First-principles data

G0W0@r²SCAN gives spinel CdIn$_2$O$_4$ (Fd$\bar{3}$m) (single point on the r2SCAN geometry) a computed E$_g$^dir of 2.81 eV.
B3LYP gives 9R-BaO$_3$Ru a computed E$_g$^dir of 1.34 eV.
G0W0@PBE predicts that B$_3$Cd$_4$LuO$_{10}$ (Cm) (single point on the r2SCAN geometry) has a computed E$_g$^dir of 4.10 eV.
an optimally tuned hybrid with spin-orbit coupling predicts that BSb (F-43m) (on the r2SCAN structure) has a computed E$_g$^dir of 3.10 eV.